Simulation summary

## Sr3Te2Br2 (space group R-3m)
r2SCAN+rVV10 results
net magnetic moment μ: 0.00 μB/atom

## Mg5InTe6 (space group R-3m, rhombohedral)
r2SCAN results
rigidity modulus: 23 GPa
E: 61 GPa